| formula | space group | system | functional | remark | result |
|---|---|---|---|---|---|
| short-circuited Pt(111)/wurtzite AlN(0001)/Pt(111) capacitor | - | 8 cation planes thick, fcc Pt strained to fit the film, abrupt single-domain model, with 1/3 N added for each outermost cation at its top interface, polarized toward the top interface | RPBE on r2SCAN+rVV10 geometries | not checked against measurements; an electrode reconstructed; an electrode reconstructed in the reference capacitor | shift in the top-electrode electron injection barrier, referenced to the stoichiometric interface -0.40 eV |
| H_i in a-InGaZnO₄ (quench rate 3 K/ps) | - | sample-averaged | HSE06 + transition-state theory with r2SCAN prefactors | a learned potential made the glass; the activation energy is too high, to judge by measurements | log10 of the defect diffusivity in cm²/s, charge +1, 100 °C -17.4; log10 of the defect diffusivity in cm²/s, charge +1, 200 °C -14.0 |
| wurtzite GaN | P63mc | Cd on Ga's site next to a vacancy of Ga, net spin 1 μB at charge +1 and 0 μB at charge 0 | r²SCAN | the same atoms are lower as another defect; such values missed their lab check | E(q = +1, Req of q = 0) − E(q = +1, Req of q = +1) 0.38 eV; Huang–Rhys factor in charge state +1, starting from the geometry of charge state 0 9.6; accepting-mode phonon energy ħΩ for charge state +1, along the +1/0 configuration coordinate 29 meV; E(q = 0, Req of q = +1) − E(q = 0, Req of q = 0) 0.51 eV; Huang–Rhys factor in charge state 0, starting from the geometry of charge state +1 12; accepting-mode phonon energy ħΩ for charge state 0, along the +1/0 configuration coordinate 35 meV |
| 4H-silicon carbide | - | complex formed by a Cl atom occupying a C lattice site and an As atom occupying a Si lattice site (ClC–AsSi), 4H polytype, charge +1, spin 1/2, on the hexagonal site of C and the hexagonal site of Si, about Cs symmetry, nucleus: Si with 3 C at 1.83 Å and 1 Cl at 2.45 Å, with the most spin | DD-PBE0 on HSE06 geometries | the isotropic part lacks core polarization | ²⁹Si Fermi contact term -88.6 MHz; axial component b of the ²⁹Si hyperfine tensor (A∥ = a + 2b) -41.0 MHz |
| the reaction SiI3N(CH3)2* → N(CH3)2* + SiI3* on Si-terminated hexagonal MoSi2(10-11) | - | - | rev-vdW-DF2 | - | r(N···Si) of the scissile bond in the transition structure 2.65 Å; absolute value of the transition-state imaginary frequency, frozen slab 29 cm^-1; transition-state net Bader charge of the adsorbate -0.79 e; zero-point energy correction to the forward activation energy -0.04 eV |
| a-In-Zn-O (cation ratio In:Zn = 2:1) | - | Zn atom (bonded to 4 O; 3.53 Å from the defect) at an O vacancy holding one H (charge +1; as H on metal; the missing O was bonded to 4 In; nearest metals In at 1.9 Å, In at 2.4 Å, In at 2.4 Å, In at 2.8 Å and Zn at 3.5 Å) | HSE06 on r2SCAN geometries | such values missed their lab check; a learned potential made the glass | ⁶⁷Zn NQCC (C_Q) 9.4 MHz |
| (101) surface of α-cristobalite SiO₂ with 4.9 Q³ silanols per nm² | - | reaction Sn-O-H* + Sn(NMe2)4 → Sn-O-Sn(NMe2)3* + HNMe2 (next cycle's ligand exchange; following O-H* + SnCl4 → O-SnCl3* + HCl and then O-SnCl3* + H2O → O-SnCl2(OH)* + HCl and then O-SnCl2(OH)* + H2O → O-SnCl(OH)2* + HCl and then O-SnCl(OH)2* + H2O → O-Sn(OH)3* + HCl; the grafted Sn is bonded to one O and one OH of the surface), in-plane supercell area of 1.63 nm² | r2SCAN+rVV10 | the starting surface has a lower form; charges from the smooth valence density | QTAIM charge on the reacting O atom at the transition state -1.30 e; QTAIM charge on the reacting H atom at the transition state 0.59 e; QTAIM charge on the reacting Sn atom at the transition state 2.19 e; QTAIM charge on the reacting N atom at the transition state -1.23 e |
| Si(111), with one OH on each top Si atom | - | ordered monolayer of the aminosilane C22H49NSi (O-H* + R-SiMe2(NMe2) → O-SiMe2R* + HNMe2, R = octadecyl) | optB88-vdW on rev-vdW-DF2 geometries | this kind of calculation missed its lab check | coverage Γ of lowest E per molecule (tested at 2.23, 2.61 and 3.13) 2.61 molecules/nm² |
| a-In-Ga-O (cation ratio In:Ga = 1:5) | - | Ga atom (bonded to 5 O; to 4 O without the defect; 3.36 Å from the defect) at an O vacancy holding one H (charge -1; as H on metal; the missing O was bonded to 3 Ga; nearest metals Ga at 1.4 Å, Ga at 1.9 Å, Ga at 2.0 Å, Ga at 3.2 Å and Ga at 3.5 Å) | r²SCAN | not checked against measurements; a learned potential made the glass; metals trap two of the electrons, and in HSE06 such forms are almost never as stable as charge +1; without the cell's charged background, about 0.2 eV higher per unit of positive charge; with the core hole its sign may differ | Ga 1s binding energy shift without final-state effects, relative to the Ga average in the defect-free film -0.24 eV; initial-state ΔBE(Ga 1s) vs. the same atom without the defect 0.01 eV |
| dissociation of adsorbed SiClI into adsorbed SiI and Cl on Ni/Si-terminated NiSi(010) (b < a < c setting) | - | - | optB88-vdW//rev-vdW-DF2 | not checked against measurements | reaction energy at infinite separation of the adsorbed species -0.15 eV |
| interstitial H in amorphous In2O3 (in cells of 150 atoms) | - | mean over sites, Fermi level at the conduction band minimum, against ½H2 | r²SCAN | a learned potential made the glass; not checked against measurements; some of its traps are shallow in r2SCAN, and may ionise in a larger cell | E_form, charge state -1 1.48 eV |
| V_Al near the Si₃N₄/Al₀.₂₅Ga₀.₇₅N interface on the polar faces of Al₀.₂₅Ga₀.₇₅N | - | 3.9 Å deep in Al₀.₂₅Ga₀.₇₅N from interface 2, the N-polar (0001̄) face of Al₀.₂₅Ga₀.₇₅N in contact with Si₃N₄, 4-fold N coordinated | TASK | one site in one model; the defect moves or rebonds away from this site; the same calculation in HSE06 missed its lab check | thermodynamic charge-state transition energy (+3/+1) from the valence band top of Al₀.₂₅Ga₀.₇₅N 0.24 eV |